Computed values

r2SCAN meta-GGA predicts that an O atom (bonded to 1 In, 1 Ga and 1 Zn; 2.44 Å from the defect) at an O vacancy holding two H (charge 0; as two H on metals; the missing O was bonded to 1 In, 1 Ga and 1 Zn; nearest metals Ga at 1.9 Å, Zn at 2.3 Å, In at 2.5 Å, Ga at 2.8 Å and Ga at 3.1 Å) in amorphous form of InGaZnO$_{4}$ (remark: such values missed their lab check; a learned potential made the glass; includes a lasting rearrangement of the glass) has a quadrupole coupling C_Q of ¹⁷O of 4.93 MHz and a field-gradient asymmetry η of 0.45.

r2SCAN meta-GGA predicts that an O atom (bonded to 1 In, 1 Ga and 1 Zn; to 2 In, 1 Ga and 1 Zn without the defect; 2.85 Å from the defect) at an O vacancy (charge 0; the missing O was bonded to 1 In, 2 Ga and 1 Zn; nearest metals In at 1.7 Å, Ga at 2.0 Å, Zn at 2.1 Å, Ga at 2.2 Å and In at 3.7 Å) in non-crystalline In–Ga–Zn oxide with [In]:[Ga]:[Zn] = 3:1:2 (remark: such values missed their lab check; a learned potential made the glass; it may ionize in a larger cell; the sign means little, as η is near 1) has a quadrupole coupling C_Q of ¹⁷O of 4.59 MHz and a field-gradient asymmetry η of 0.95.

r2SCAN meta-GGA predicts that an O atom (bonded to 2 Ga and 1 Zn; to 2 Ga and 2 Zn without the defect; 2.78 Å from the defect) at an O vacancy holding two H (charge +2; as one H on metal and a hydroxyl; the missing O was bonded to 1 Ga and 3 Zn; nearest metals Ga at 1.7 Å, Zn at 2.1 Å, Zn at 2.2 Å, Zn at 2.7 Å and Ga at 3.0 Å) in non-crystalline In–Ga–Zn oxide with [In]:[Ga]:[Zn] = 1:3:2 (remark: such values missed their lab check; a learned potential made the glass; includes a lasting rearrangement of the glass) has a quadrupole coupling C_Q of ¹⁷O of 5.13 MHz and a field-gradient asymmetry η of 0.28.

LAK on r²SCAN geometries predicts that an O atom (bonded to 1 In, 1 Ga and 1 Zn; 2.80 Å from the defect) at an O vacancy holding one H (charge -1; as H on metal; the missing O was bonded to 2 Ga and 1 Zn; nearest metals Ga at 1.8 Å, Zn at 1.9 Å, Ga at 2.7 Å, Ga at 3.1 Å and Ga at 3.4 Å) in non-crystalline In–Ga–Zn oxide with [In]:[Ga]:[Zn] = 1:1:4 (remark: such values missed their lab check; a learned potential made the glass; it may ionize in a larger cell; metals trap two of the electrons, and in HSE06 such forms are almost never as stable as charge +1) has a quadrupole coupling C_Q of ¹⁷O of 4.99 MHz.

r2SCAN meta-GGA predicts that an O atom (bonded to 2 Ga and 2 Zn; 3.89 Å from the defect) at an O vacancy (charge +2; the missing O was bonded to 2 Ga and 2 Zn; nearest metals Ga at 1.8 Å, Zn at 2.3 Å, Zn at 2.6 Å, Ga at 2.6 Å and Zn at 3.0 Å) in amorphous Ga-Zn oxide (Ga:Zn = 2:1) (remark: such values missed their lab check; a learned potential made the glass; includes a lasting rearrangement of the glass; the sign means little, as η is near 1) has a quadrupole coupling C_Q of ¹⁷O of -2.45 MHz and a field-gradient asymmetry η of 0.98.

HSE06 on r²SCAN geometries predicts that an O atom (bonded to 1 Ga and 3 Zn; 2.90 Å from the defect) at interstitial H (charge +1; as a hydroxyl; nearest metals Zn at 2.4 Å, Ga at 2.4 Å, Ga at 2.5 Å, Ga at 2.5 Å and Zn at 2.6 Å) in amorphous In-Ga-Zn oxide (In:Ga:Zn = 1:3:6) (remark: such values missed their lab check; a learned potential made the glass; includes a lasting rearrangement of the glass) has a quadrupole coupling C_Q of ¹⁷O of 1.83 MHz.

LAK on r²SCAN geometries predicts that an O atom (neighbours Ga at 1.81 Å (which has 4 O), In at 2.13 Å (6 O), In at 2.18 Å (4 O); 2.62 Å from the defect) at an O vacancy holding one H (charge +1; as H on metal; the missing O was bonded to 3 In and 1 Ga; nearest metals In at 2.1 Å, Ga at 2.2 Å, In at 2.3 Å, In at 2.7 Å and Zn at 3.0 Å) in non-crystalline In–Ga–Zn oxide with [In]:[Ga]:[Zn] = 4:1:1 (remark: such values missed their lab check; a learned potential made the glass) has a quadrupole coupling C_Q of ¹⁷O of 5.01 MHz and a field-gradient asymmetry η of 0.34.

r2SCAN meta-GGA predicts that an O atom (bonded to 2 Ga and 1 Zn; 3.02 Å from the defect) at an O vacancy holding one H (charge -1; as H on metal; the missing O was bonded to 2 In and 2 Zn; nearest metals Zn at 1.5 Å, Zn at 2.1 Å, In at 2.5 Å, In at 2.5 Å and In at 2.9 Å) in non-crystalline In–Ga–Zn oxide with [In]:[Ga]:[Zn] = 2:1:1 (remark: such values missed their lab check; a learned potential made the glass; it may ionize in a larger cell; metals trap two of the electrons, and in HSE06 such forms are almost never as stable as charge +1; includes a lasting rearrangement of the glass) has a quadrupole coupling C_Q of ¹⁷O of 2.76 MHz and a field-gradient asymmetry η of 0.83.

r2SCAN meta-GGA gives an O atom (bonded to 3 In and 1 Zn at 1.96 to 2.54 Å) in non-crystalline In–Ga–Zn oxide with [In]:[Ga]:[Zn] = 5:1:6 (defect-free, quenched sample 2) (remark: such values missed their lab check; a learned potential made the glass) a quadrupole coupling C_Q of ¹⁷O of -2.74 MHz and a field-gradient asymmetry η of 0.84.

LAK on r²SCAN geometries predicts that an O atom (bonded to 2 In and 1 Zn; 2.53 Å from the defect) at an O vacancy holding two H (charge 0; as two H on metals; the missing O was bonded to 3 In and 1 Zn; nearest metals Zn at 1.9 Å, In at 2.1 Å, In at 2.2 Å, In at 2.7 Å and Zn at 3.2 Å) in amorphous In-Zn oxide (In:Zn = 1:1) (remark: such values missed their lab check; a learned potential made the glass; the sign means little, as η is near 1) has a quadrupole coupling C_Q of ¹⁷O of 3.08 MHz.

r2SCAN meta-GGA predicts that an O atom (bonded to 2 In, 1 Ga and 1 Zn; 3.59 Å from the defect) at interstitial H (charge -1; as a hydroxyl; nearest metals Ga at 2.3 Å, Ga at 2.4 Å, Ga at 2.5 Å, In at 2.5 Å and In at 2.8 Å) in amorphous In-Ga-Zn oxide (In:Ga:Zn = 2:3:1) (remark: such values missed their lab check; a learned potential made the glass; it may ionize in a larger cell; metals trap two of the electrons, and in HSE06 such forms are almost never as stable as charge +1) has a quadrupole coupling C_Q of ¹⁷O of 3.03 MHz and a field-gradient asymmetry η of 0.30.

r2SCAN meta-GGA gives an O atom (bonded to 1 In, 1 Ga and 1 Zn; 2.60 Å from the defect) at interstitial H (charge -1; as H on metal; nearest metals In at 1.9 Å, Ga at 2.0 Å, Ga at 2.1 Å, Ga at 2.8 Å and Zn at 3.4 Å) in non-crystalline In–Ga–Zn oxide with [In]:[Ga]:[Zn] = 4:2:3 (remark: such values missed their lab check; a learned potential made the glass; usually not the lowest form at this charge) a quadrupole coupling C_Q of ¹⁷O of 5.51 MHz and a field-gradient asymmetry η of 0.62.